Simulation summary

- aqueous cleavage of the Ge-O bond of Ge(OH)3-OSiH3 (a cluster model of SiGe's oxide) by two HF, explicit solvation by 3 extra waters, 1 molar etchant in preassociated form, associative channel: ωB97M-V/C-PCM//B3LYP-D4 (remark: this method missed its lab check; the change with temperature is unreliable) log10(k_Eyring/s⁻¹) per bond at 80 °C with 1 mol/L pre-associated etchant 4.4
- Rh interstitial in a-Ru50Ti50, initially placed in the largest voids and relaxed, averaged over sites: r²SCAN (remark: a learned potential made the glass) q_Bader(Rh) at the lowest-barrier saddle point -1.20 e, Bader atomic volume of Rh at the saddle point of the lowest-barrier jump 20.3 Å³, Rh magmom at the transition state of the easiest hop 0.0 μ_B, first-neighbor distance of Rh at the saddle of the hop with the lowest activation energy 2.33 Å
- alpha-quartz O2Si, hafnium dopant on a silicon site paired with a missing silicon atom, charge 0, atom: O with 1 Si at 1.60 Å and 1 Hf at 2.05 Å, 1.7 Å from the defect: r2SCAN ΔSCF (remark: such values missed their lab check) ΔBE(O 1s) vs. defect-free bulk -1.88 eV, initial-state O 1s binding-energy shift with respect to the pristine crystal -1.24 eV, final-state relaxation contribution to the O 1s BE shift from the perfect-lattice value -0.64 eV
- antifluorite PRh2: rev-vdW-DF2 top of the phonon spectrum, neglecting LO/TO splitting 406 cm-1, zero-point vibrational energy 0.042 eV atom⁻¹, molar vibrational entropy at 298 K (per mole of formula units) 79.9 J/(mol K)